{"formula": "cubic C", "sg": "Fd-3m, No. 227", "case": "Re substitutional (ReC), q = +1, 2 unpaired spins", "xc": "DFT (r2SCAN)", "on-site force constant of Re (in any direction) [eV/Å²]": 52.8}